Formula, Space group, Case, Theory, Result
HfVF₆, "C2/m, No. 12", "(11-1) facet, outermost layer a half layer of F, subsurface F, HfVF₂, F, 2 F and F", r²SCAN+U, moment within spheres of topmost atoms (V) 2.24 μB
MgMnGe, "P4/nmm, No. 129", "(100) facet, outermost layer MgMnGe, subsurface MgMnGe", r²SCAN, moment within spheres of topmost atoms (Mn) 3.85 μB
Mn2FeGe3, Cmmm, "(001) surface, ending in half a plane of Ge over Mn2FeGe", r²SCAN, moment within spheres of topmost atoms (Fe) 2.02 μB
CaBi₂RhO₆, "P2₁/c, No. 14", "(10-1) facet, outermost layer 2 O, subsurface O", r²SCAN, moment within spheres of topmost atoms (Rh) 0.50 μB
Heusler Co2TiSn, Fm-3m, "(111) surface, ending in half a plane of Ti over Co", r²SCAN, moment within spheres of topmost atoms (Co) 1.37 μB
Sr₆NbO₈, "Fm-3m, No. 225", "(110) facet, outermost layer a half layer of Sr, subsurface 2 O", r²SCAN, moment within spheres of topmost atoms (Nb) 0.00 μB
BaNpO₂(PO₄)·H₂O, "P2₁/c, No. 14", "(110) facet, outermost layer OH (out of BaO₂PH), subsurface H, H (out of NpO₃H), O, OH (out of O₂H), O (out of BaO), BaO (out of BaO₃H), NpO₃ (out of NpO₃H), Np, P, BaOP (out of BaO₂PH) and O", r²SCAN, moment within spheres of topmost atoms (Np) 1.55 μB
Bi₅Fe₂O₁₂, "C2/m, No. 12", "(11-1) facet, outermost layer Bi, subsurface 3 O", r²SCAN, moment within spheres of topmost atoms (Fe) 2.88 μB
Sc₈CoNi₂, "C2/m, No. 12", "(100) facet, outermost layer a half layer of Co, subsurface Sc", r²SCAN, moment within spheres of topmost atoms (Co) 0.19 μB
U₂W₃Si₄, "P2₁/c, No. 14", "(010) facet, outermost layer UW, subsurface Si", r²SCAN, moment within spheres of topmost atoms (U) 2.49 μB
TlFe₂S₂, "Cmcm, No. 63", "(150) facet, outermost layer S, subsurface TlFe₂", r²SCAN, moment within spheres of topmost atoms (Fe) 2.68 μB
Fe2Mo3O12, Pbcn, "(100) surface, ending in O over O and MoO", r²SCAN+U, moment within spheres of topmost atoms (Fe) 3.91 μB
NiCO3, R-3c, "(01-18) surface, ending in O over NiCO", r²SCAN+U, moment within spheres of topmost atoms (Ni) 1.65 μB
CeCu2Ge2, I4/mmm, "(103) surface, ending in Cu over Ge", r²SCAN, moment within spheres of topmost atoms (Ce) 0.92 μB
Cr₄Al₁₁, "P-1, No. 2", "(001) facet, outermost layer Cr, subsurface Al", r²SCAN, moment within spheres of topmost atoms (Cr) 3.24 μB
MnGaGe, "P4/nmm, No. 129", "(111) facet, outermost layer GaGe, subsurface 2 Mn", r²SCAN, moment within spheres of topmost atoms (Mn) 3.61 μB
Mg₃VO₄, "Cmmm, No. 65", "(241) facet, outermost layer Mg₃VO₄, subsurface Mg₃VO₄", r²SCAN+U, moment within spheres of topmost atoms (V) 2.35 μB
SrMn₂Sb₂, "P-3m1, No. 164", "(10-12) facet, outermost layer Sb, subsurface Mn", r²SCAN+rVV10, moment within spheres of topmost atoms (Mn) 4.35 μB
MnTiSb₂O₈, "Cmmm, No. 65", "(010) facet, outermost layer 2 O, subsurface MnTiSb₂O₄", r²SCAN+U, moment within spheres of topmost atoms (Mn) 4.18 μB
CoV₂S₄, "C2/m, No. 12", "(100) facet, outermost layer a half layer of Co, subsurface S", r²SCAN, moment within spheres of topmost atoms (Co) 1.87 μB; moment within spheres of topmost atoms (V) 1.47 μB
WOF₃, "P2₁2₁2₁, No. 19", "(100) facet, outermost layer F (out of OF), subsurface F, F, W, O (out of OF), OF, W, F, F, F, F, W, OF and OF", r²SCAN+U, moment within spheres of topmost atoms (W) 0.43 μB
Pd₃Pt₂Ag, "P4/mmm, No. 123", "(100) facet, outermost layer a half layer of Pd, subsurface Pt₂Ag", r²SCAN, moment within spheres of topmost atoms (Pd) 0.11 μB
V₆O₁₃, "Fmmm, No. 69", "(013) facet, outermost layer a half layer of O, subsurface O and O", r²SCAN, moment within spheres of topmost atoms (V) 0.78 μB
Rb₂NaCoF₆, "Immm, No. 71", "(011) facet, outermost layer a half layer of Na, subsurface Rb", r²SCAN+U, moment within spheres of topmost atoms (Co) 3.11 μB